Computed values

We ran TASK on interstitial O near the interface of SiO₂ with the ±c faces of 4H-SiC (3.9 Å past interface 2 into amorphous SiO₂ on the 4H-SiC(0001̄) C face, bonds to 2 Si when charged 0, to 2 Si when charged -2) (remark: one site in one model; includes a wider rearrangement of the stack; its rebonding leaves an atom further out short of a bond; the defect moves or rebonds away from this site; not converged with the cell's size; its depth differs with its charge; the same calculation in HSE06 missed its lab check) and found that its effective correlation energy U_eff at charge state -1 is -0.45 eV.